{"formula": "Cd2In2O5", "sg": "R3m", "case": "(11-20) surface, 3.5 Å film", "xc": "HSE06", "calculated direct band gap [eV]": 2.221}
{"formula": "(11-20)-oriented trigonal Mg2PbS3 surface", "sg": "P-3m1", "case": "3.8 Å thick", "xc": "HISS", "calculated direct band gap [eV]": 3.861}
{"formula": "(11-20)-oriented trigonal GaHSiSr surface", "sg": "P3m1", "case": "8.3 Å thick", "xc": "r2SCAN", "calculated direct band gap [eV]": 0.860}
{"formula": "(100)-oriented tetragonal Ag2MgS4Ti surface", "sg": "I-4", "case": "14.1 Å thick", "xc": "HSE06", "calculated direct band gap [eV]": 2.208}
{"formula": "(11-20)-oriented trigonal ordered AlAs0.25Sb0.75 surface", "sg": "P3m1", "case": "6.4 Å thick", "xc": "HSE06", "calculated direct band gap [eV]": 1.220}
{"formula": "triberyllium dinitride (Be3N2)", "case": "(10-10)-cut slab, roughly 7 Å in thickness, outermost Be sites occupied by Zn", "xc": "r2SCAN", "calculated direct band gap [eV]": 1.883}
{"formula": "orthorhombic zinc titanium nitride (ZnTiN2)", "sg": "Pna2_1", "case": "(010) surface, 6.5 Å thick", "xc": "HSE06", "calculated direct band gap [eV]": 3.256}
{"formula": "(110)-oriented orthorhombic CaPPt surface", "sg": "Pmc2_1", "case": "11.5 Å thick", "xc": "LDA", "remark": "doubtful: the gap is so narrow that the bands may be crossed or inverted", "calculated direct band gap [eV]": 0.065}
{"formula": "(001)-oriented tetragonal AlO6Ta2 surface", "sg": "P4_2/mnm", "case": "17.9 Å thick", "xc": "HSE06", "calculated direct band gap [eV]": 1.984}
{"formula": "(11-20)-oriented trigonal CaCu2S2 surface", "sg": "P-3m1", "case": "15.4 Å thick", "xc": "HSE06", "calculated direct band gap [eV]": 2.278}
{"formula": "CsTl2NbTe4", "sg": "I-42m", "case": "(100) surface, 12.3 Å film", "xc": "HSE06", "calculated direct band gap [eV]": 1.786}
{"formula": "(11-20)-oriented hexagonal LiPSr surface", "sg": "P-6m2", "case": "6.4 Å thick", "xc": "TASK", "calculated direct band gap [eV]": 1.639}